We ran DFT (r2SCAN) on Mg$_{2}$Mn$_{5}$STe$_{6}$ (No. 160) (remark: not the ground state) and found that its volume is 31.1 Å³ per atom.
We ran MS1 on the W-Al compound WAl (No. 129) and found that its volume is 15.3 Å³ per atom.
When TiIrZnAl (F-43m) is calculated with rVV10, the volume is 14.8 Å³ per atom.
We ran hybrid DFT (HSE06) on the potassium sodium tantalum oxide KNaTa$_{2}$O$_{6}$ (No. 225) and found that its volume is 12.5 Å³ per atom.